Computed values

CaY3O2N2 (C2/m); r2SCAN; bulk modulus K: 152 GPa
RuOs3Ge4 (R3); r²SCAN+rVV10; net spin moment: 0.00 μB per atom